tetragonal rutile VO2, -2.4% [110] uniaxial strain
functional: vdW-DF-cx
magnetic moment per atom: 0.33 Bohr magnetons per atom

CoPt2Cu3 [No. 47], ε_biax = +1.5% in the (001) plane, all other strains zero
functional: DFT (LDA)
magnetic moment per atom: 0.39 Bohr magnetons per atom

TiTa4Fe5 [P4/mmm]
functional: mBEEF
remark: doubtful
magnetic moment per atom: 0.41 Bohr magnetons per atom

MnFe3CoNi3 [Imm2], on the lattice of MnFe3PtNi3
functional: DFT-PBEsol
magnetic moment per atom: 1.80 Bohr magnetons per atom

CsCrAs2S7 [C2], on the lattice of CsCrP2S7
functional: LDA+U
magnetic moment per atom: 0.27 Bohr magnetons per atom

MoPt2Co [No. 63]
functional: MN15-L
magnetic moment per atom: 0.42 Bohr magnetons per atom

RbLiIrCl6 [No. 149]
functional: DFT (LDA)
magnetic moment per atom: 0.10 Bohr magnetons per atom

Mn4FeRu3Ni4Al4 [No. 215]
functional: BEEF-vdW
magnetic moment per atom: 1.00 Bohr magnetons per atom

Nb4Mn3Fe [No. 47], under biaxial strain of -1.6% in the (010) plane
functional: DFT (r2SCAN)
magnetic moment per atom: 0.15 Bohr magnetons per atom

Li6NiOF6 [I4/mmm]
functional: DFT (r2SCAN)
magnetic moment per atom: 0.00 Bohr magnetons per atom

MnFe5GeGa [No. 38], +1.5% [010] uniaxial strain
functional: rMS-RPBEl
magnetic moment per atom: 1.52 Bohr magnetons per atom

WMoIr2Co4 [No. 38]
functional: mBEEF
magnetic moment per atom: 0.46 Bohr magnetons per atom

MnCdS2 [No. 115]
functional: vdW-DF-cx
remark: not the ground state
magnetic moment per atom: 1.25 Bohr magnetons per atom

MoSbF6 [No. 147]
functional: r2SCANh
remark: not the ground state; doubtful: the cells may be in different spin or electronic states, so their differences needn't come from the stated change
magnetic moment per atom: 0.29 Bohr magnetons per atom

CoNi4Cu3 [No. 10], under biaxial strain of +2% in the (001) plane
functional: DFT (r2SCAN)
magnetic moment per atom: 0.49 Bohr magnetons per atom

Mo3Co4Sn2 [No. 164], sheared by +2.25% between the [1-100] and [0001] axes
functional: SCAN+rVV10
magnetic moment per atom: 0.75 Bohr magnetons per atom

VPd2Au [No. 63]
functional: MS-B86bl
remark: not the ground state
magnetic moment per atom: 0.45 Bohr magnetons per atom

Gd4Fe3ReSi4 [No. 121]
functional: MS1
remark: doubtful
magnetic moment per atom: 2.40 Bohr magnetons per atom

Ni3Pt4Cu [No. 123], +2% [001] uniaxial strain
functional: hybrid DFT (HSE06)
magnetic moment per atom: 0.58 Bohr magnetons per atom

MoAu5 [No. 189], ε_biax = +2% in the (0001) plane, all other strains zero
functional: hybrid DFT (HSE06)
remark: doubtful: the cells may be in different spin or electronic states, so their differences needn't come from the stated change
magnetic moment per atom: 0.55 Bohr magnetons per atom

MgRuCo2C [No. 123]
functional: DFT (LDA)
magnetic moment per atom: 0.00 Bohr magnetons per atom

Ba2MnSeO6 [P4/mmm], on the lattice of Ba2MnTeO6
functional: DFT-PBEsol
magnetic moment per atom: 0.32 Bohr magnetons per atom

UAu2Si2 [No. 129]
functional: rVV10
remark: not the ground state
magnetic moment per atom: 0.52 Bohr magnetons per atom

CrAu2 [I4/mmm]
functional: r2SCAN+SOC
magnetic moment per atom: 0.00 Bohr magnetons per atom